DFT (PBEsol) predicts that a (10-10) slab of wurtzite Si0.5Ge0.5 [P6_3mc, #186] (10.3 Å film, hydrogen-capped) (remark: doubtful: it includes the strain energy of another functional's geometry) has a γ (relative to bulk and molecular H2) of 0.219 J/m².